Calculations on a neutral Ga vacancy (4-fold site) in Ba₆Ga₅O (R-3c) (24-atom cell, from the pure elements) with rev-vdW-DF2 yield an E_f of 1.82 eV.